First-principles data

surface step Rh(chd)* → Rh(cyclo[CH2CHCHCHCHCH])* + H* on the Rh(100) surface, chd: 1,3-cyclohexadiene
functional: rev-vdW-DF2
remark: this method puts whole depositions too far uphill; a bond is so stretched that an adsorbate may be little more than its pieces
reaction energy (each species adsorbed separately): -0.57 eV

amorphous In-Zn oxide (In:Zn = 1:5), O atom (bonded to 2 In and 2 Zn; 3.02 Å from the defect) at interstitial H (charge -1; as H on metal; nearest metals Zn at 1.7 Å, In at 1.9 Å, In at 2.8 Å, Zn at 2.8 Å and Zn at 2.9 Å)
functional: r2SCAN meta-GGA
remark: not checked against measurements; a learned potential made the glass; usually not the lowest form at this charge; without the cell's charged background, about 0.2 eV higher per unit of positive charge; with the core hole its sign may differ
initial-state O 1s binding-energy shift (relative to its element's mean in the defect-free film): 0.28 eV
initial-state O 1s binding-energy shift (relative to the same atom without the defect): -0.28 eV

Aurivillius-phase SrBi2Ta2O9 (Cmc21), Hf on Sr's site, in the growth that favours it most, with chemical potentials relative to the elements of -6.91 eV for Hf and -5.01 eV for Sr
functional: r2SCAN with HSE06 band edges + a hydrogenic model with r2SCAN's band mass
remark: not checked against measurements
formation energy with Fermi level at valence band top (charge +1): 0.17 eV
formation energy with Fermi level at valence band top (charge 0): 3.94 eV

Cu substituting for Mo at the coincidence interface of tetragonal MoSi2(110) with O-terminated α-quartz SiO2(0001), substituting on the most open Mo site, one solute atom per 1.59 nm², matched at 9:7 surface cells, rotated by 19°, SiO2 strained by 4.4% and 4%
functional: r2SCAN meta-GGA
remark: not checked against measurements; an idealized interface, with no sites tried inside the SiO2; the partner has distorted
segregation energy from a substitutional site in bulk MoSi2 (negative if bound): -2.19 eV

HfZrO4 (Pc), manganese at the hafnium position, polar orthorhombic phase, Hf and Zr in alternate (001) planes, charge +1, spin 2, about C1 symmetry, nucleus: Mn with 6 O at 1.87 to 1.99 Å, part of the defect and with the most spin
functional: r2SCAN on HSE06 geometries
remark: not checked against measurements; a state with opposed spins is lower; the ground state is unsure
quadrupole coupling eQVzz/h of ⁵⁵Mn: -10.9 MHz

alpha-GaN, interstitial nitrogen complexed with germanium at the gallium position, charge +1, spin 1/2, about C1 symmetry, nucleus: Ga with 4 N at 1.91 to 1.94 Å, 2.64 Å from the atom with the most spin
functional: r2SCAN on HSE06 geometries
quadrupole coupling eQVzz/h of ⁶⁹Ga: 28.3 MHz
net spin on the atom (in its Voronoi cell): 0.018 electrons

amorphous In-Ga oxide (In:Ga = 1:5), O atom (neighbours Ga at 1.84 Å (which has 4 O), Ga at 1.85 Å (4 O), In at 2.19 Å (6 O)), defect-free, quenched sample 8, 1 eV broadening, energy scale calibrated to ZnO's measured peak
functional: LAK with a full core hole on r2SCAN geometries
remark: not checked against measurements; a learned potential made the glass
peak cross-section of the O K-edge absorption (1st of 2 peaks): 1.23 Mb
peak cross-section of the O K-edge absorption (2nd of 2 peaks): 0.89 Mb

4H-SiC, boron at the carbon position complexed with aluminum at the silicon position, 4H polytype, charge -1, spin 1/2, on the hexagonal site of Si and the quasi-cubic site of C, about Cs symmetry, nucleus: C with 3 Si at 1.85 Å and 1 Al at 1.96 Å, 3.29 Å from the atom with the most spin
functional: HSE06 hybrid DFT
principal ¹³C hyperfine value (smallest in size): 6.00 MHz
principal ¹³C hyperfine value (middle in size): 6.43 MHz
principal ¹³C hyperfine value (largest in size): 16.5 MHz
core-polarization part of the isotropic ¹³C hyperfine coupling: -3.29 MHz

amorphous Ga2O3, Ga atom (neighbours O at 1.77, 1.84, 1.89 and 1.93 Å; nearest metal Ga at 3.11 Å; 2.41 Å from the defect) at interstitial H (charge +1; as a hydroxyl; nearest metals Ga at 2.4 Å, Ga at 2.5 Å, Ga at 2.7 Å, Ga at 3.0 Å and Ga at 3.5 Å)
functional: r2SCAN meta-GGA
remark: not checked against measurements; a learned potential made the glass; includes a lasting rearrangement of the glass; without the cell's charged background, about 0.2 eV higher per unit of positive charge; with the core hole its sign may differ
initial-state Ga 1s binding-energy shift (relative to its element's mean in the defect-free film): -0.36 eV
initial-state Ga 1s binding-energy shift (relative to the same atom without the defect): 0.20 eV

wurtzite AlN, zirconium at the aluminum position complexed with magnesium at the aluminum position, charge -1, spin 1/2, about Cs symmetry, nucleus: Mg with 4 N at 2.00 to 2.07 Å, part of the defect, 2.94 Å from the atom with the most spin
functional: HSE06 hybrid DFT
remark: the isotropic part lacks core polarization
isotropic ²⁵Mg hyperfine coupling a: 0.10 MHz
axial ²⁵Mg hyperfine coupling b (A∥ = a + 2b): 0.18 MHz

clean p(2×2)-reconstructed Si0.5Ge0.5(100) surface with asymmetric dimers, surface Ge atom (bonded to Si and 2 Ge, and to C of the adsorbate; 0.5 Å below the adsorbate-free surface's top heavy atom) beside intact adsorbed C2H4, surface coverage 0.82 nm⁻²
functional: r2SCAN ΔSCF on r2SCAN+rVV10 geometries
remark: one random arrangement of the alloy; a 3p hole stands in for the 3d one
core-level Ge 3d5/2 binding energy (from the vacuum level of the adsorbate-free surface, calibrated to one measured line): 33.89 eV
core-level Ge 3d5/2 binding-energy shift (relative to the substrate's own line): -0.03 eV
initial-state part of the Ge 3d5/2 shift (relative to the substrate's own line): -0.09 eV
final-state (screening) part of the Ge 3d5/2 shift (relative to the substrate's own line): 0.06 eV

SiHCl3* → SiHCl2* + Cl* on the Si-terminated CoSi2(111) surface with 3.4 acac/nm² preadsorbed, 1.49 nm² cell, acac: acetylacetonate
functional: r2SCAN+rVV10//rev-vdW-DF2
remark: the same calculation in rev-vdW-DF2 missed its lab check on clean surfaces' barriers; the layer rearranges into a lower form than its reference; the layer has a lower arrangement that the search missed; the barrier may be too high, as the path starts above the reactants' lowest state; counts from the reactant's rearranged layer; the top may be too high, as its layer is in a higher form than the reactant's; the barrier may be too low, as DFT didn't follow the whole path
activation barrier from the adsorbed reactant: 2.18 eV

conversion of one adsorbed N2H4 to 2 adsorbed NH2 species on the iridium (111) surface precovered by CH2CHCH2 at an areal density of 2.9 per nm², periodic surface cell of 1.03 square nanometres
functional: r2SCAN+rVV10//rev-vdW-DF2
remark: the same calculation in rev-vdW-DF2 missed its lab check on clean surfaces' barriers; the layer rearranges into a higher form than its reference, and a lower one may exist
activation barrier from the adsorbed reactant: 0.28 eV
reverse activation barrier from the separately adsorbed products: 1.70 eV
energy of the transition state less that on the clean surface, both relative to the gas: 0.62 eV

Ge(110) surface with each topmost Ge atom bonded to one H atom, etch step (*Ge)(*GeH)2GeI + HI(g) → (*GeH)2GeI2 + *GeH (HI breaking the Ge-Ge back bond), lateral cell size: 1.36 nm²
functional: HSE06-D3(BJ)//r2SCAN+rVV10 with a ωB97M-V cluster correction
remark: not checked against measurements
adsorption energy before reaction (negative if bound): -0.24 eV

the aqueous cleavage of the Sc-O bond of Sc(OH)F(H2O)-OSc(OH)2(H2O) (a cluster model of Sc2O3) by H3PO4, 3 further explicit waters, etchant at 1 mol/L, a path on which the metal first binds the new group
functional: ωB97M-V/C-PCM//B3LYP-D4
remark: this method missed its lab check; includes the metal's uptake of water; the metal may hold too few waters; forms with a further bridge, which can be much lower, were left out
Gibbs energy of the reactant complex relative to the separated reactants (25 °C): -127.8 kJ/mol
Gibbs energy of the first transition state relative to the separated reactants (Sc-O forms, 25 °C): -132.8 kJ/mol
Gibbs energy of the first intermediate relative to the separated reactants (with the bond whole and a new group other than water on the metal, 25 °C): -189.9 kJ/mol
Gibbs energy of the second transition state relative to the separated reactants (Sc-O forms, 25 °C): -153.8 kJ/mol
Gibbs energy of the second intermediate relative to the separated reactants (with the bond whole and a new group other than water on the metal, 25 °C): -166.8 kJ/mol
Gibbs energy of the third transition state relative to the separated reactants (Sc-O breaks, 25 °C): -141.0 kJ/mol

the gas-phase oxidative addition W(CO)5 + H2S → WH(SH)(CO)5
functional: ωB97M-V//ωB97X-D3(BJ)
remark: this method missed its lab check on activation energies
activation enthalpy at 298 K (from separated reactants, singlet path): -29.2 kJ/mol

Si/Ti-terminated C54-TiSi2(131) with one Si atom 4.6 Å below the surface replaced by Ni, a < b < c setting
functional: rev-vdW-DF2
height of Ni above the clean surface's top atoms: -4.55 Å
displacement of Ni from the lattice site: 0.04 Å
distance from Ni to the nearest Si: 2.43 Å
distance from Ni to the nearest Ti: 2.59 Å
Bader charge of Ni: -0.55 e
largest displacement of a host atom: 0.19 Å

isolated P adatom on Cu(110)
functional: DFT (PBEsol)
remark: not checked against measurements
adsorption energy from the free atom (negative if bound): -5.251 eV

gaseous WF4(OH), name: tetrafluoro(hydroxo)tungsten
functional: CCSD(T)//ωB97X-D3(BJ)
remark: not checked against measurements
vertical ionization energy: 9.22 eV
adiabatic ionization energy: 8.59 eV
vertical electron affinity: 1.34 eV

R3m InGaZnO4 with 11.1% of the Ga atoms replaced by Pb (1.4×10²¹ cm⁻³), Ga and Zn ordered into separate layers, periodic impurities in the neutral charge state, lattice vectors from r2SCAN before doping, SOC off
functional: TASK on r2SCAN geometries
remark: not checked against measurements
calculated mean energy of the majority-spin impurity band in the gap (above the valence band edge): 1.53 eV
calculated bottom of the majority-spin impurity band in the gap (above the valence band edge): 1.22 eV
calculated top of the majority-spin impurity band in the gap (above the valence band edge): 1.60 eV
filling of the majority-spin impurity band in the gap: 100 %
share on Pb of the majority-spin impurity band in the gap: 35 %
share on Pb's neighbors of the majority-spin impurity band in the gap: 50 %

amorphous indium gallium zinc oxide with an atomic ratio of In:Ga:Zn = 1:2:1, Ga atom (bonded to 4 O; 3.93 Å from the defect) at interstitial H (charge +1; as a hydroxyl; nearest metals Ga at 2.4 Å, Ga at 2.5 Å, In at 2.6 Å, Ga at 2.7 Å and In at 3.0 Å)
functional: HSE06 on r2SCAN geometries
remark: such values missed their lab check; a learned potential made the glass
quadrupole coupling C_Q of ⁷¹Ga: 15.1 MHz

nickel interstitial in amorphous MgSiO3, charge state +1, averaged over cells
functional: r2SCAN meta-GGA
remark: a learned potential made the glass
Bader charge of Ni (at the start of migration): 0.69 e
net spin moment (at the start of migration): 1 μB
distance from Ni to its nearest atom (at the start of migration): 1.95 Å
strain energy of the glass (at the start of migration): 0.82 eV

gaseous Nb(NtBu)Cl, name: (tert-butylimido)chloroniobium
functional: G0W0@ωB97X-D3(BJ)//ωB97X-D3(BJ)
remark: not checked against measurements
binding energy of occupied level 7 (counted from the highest, with levels of like energy grouped): 12.4 eV
binding energy of occupied level 8 (counted from the highest, with levels of like energy grouped): 12.6 eV
binding energy of occupied level 9 (counted from the highest, with levels of like energy grouped): 13.1 eV
binding energy of occupied level 10 (counted from the highest, with levels of like energy grouped): 13.9 eV
binding energy of occupied level 11 (counted from the highest, with levels of like energy grouped): 15.2 eV
binding energy of occupied level 12 (counted from the highest, with levels of like energy grouped): 15.4 eV

Si vacancy with 4 N in place of 4 C beside it near the interface of nitrided SiO2 on the polar faces of 4H-SiC, 3.2 Å from interface 1 into the 4H-SiC, Si-face (0001) 4H-SiC in contact with nitrided SiO2
functional: HSE06 hybrid DFT
remark: one site in one model
net spin moment (charge state +2): 0.00 μB